## HgGaSe2 [I-42m, No. 121]
DFT (LDA) results
calculated energy gap: 0.2 eV

## Ta2VCN2 [P3m1, No. 156], keeping the Ta2NbCN2 lattice
DFT-PBEsol results
average nearest-neighbor distance: 2.205 Å
mean bond length between the V site and its 6 nearest neighbours: 2.181 Å

## Nb2AsP [Imm2, No. 44]
DFT (LDA) results
remark: doubtful: it includes the strain energy of another functional's geometry
formation energy: -0.9 eV atom⁻¹

## beta-Si3N4, biaxial ε_∥ = +1%, (0001) plane
DFT-PBEsol results
hole eff. mass (directional harmonic avg.): 1.060 m₀
energy relative to the unstrained structure: 3.451 meV/atom
mean in-plane stress σ_∥ (positive = tensile): 5.411 GPa

## TiSiO4 [P63mc, No. 186], biaxially strained by +1% in the (0001) plane, cell otherwise fixed
DFT-HSE06 results
calculated direct band gap: 5.655 eV

## KLaAl2Ge2 [Pmm2]
DFT-PBEsol results
average volume per atom: 25 Å³ per atom

## WMoS2Se2, 2D slab, uniaxial strain of +3.2% parallel to the shortest primitive vector, no Poisson relaxation
DFT-r2SCAN results
energy relative to the unstrained structure: 11.59 meV/atom
σ_2D (uniaxial, tensile positive): 3.838 N/m

## HfTaC2 [P4/mmm, No. 123]
PET-OMAD-S (machine-learned potential) results
bulk modulus: 268 GPa

## Co2GeS2Se [P21, No. 4], biaxial ε_∥ = -2.4%, (010) plane
DFT-PBEsol results
mean in-plane stress σ_∥ (positive = tensile): -10.19 GPa

## pyrite-type RuTe2
DFT-PBEsol results
remark: doubtful
isotropic shear modulus μ (Hill approximation): 83.96 GPa
Hill Young's modulus E_H: 206.7 GPa
second-order elastic constant C11: 265.3 GPa
second-order elastic constant C12: 59.26 GPa
second-order elastic constant C44: 73.21 GPa
Hill-averaged Poisson ratio: 0.231

## In2GaAlSe6 [R3, No. 146]
DFT-PBE results
remark: doubtful: it includes the strain energy of another functional's geometry
formation energy: -0.5 eV atom⁻¹

## CoAg3 [P-6m2, No. 187], biaxial ε_∥ = +1%, (0001) plane
RPBE results
density of states within about 0.2 eV of the Fermi energy: 0.723 states/eV per atom
⟨v_F⟩: 4.445 10⁵ m/s
spin polarisation in the vicinity of the Fermi level: -59.62 %
largest single-site spin moment (m_max): 1.884 Bohr magnetons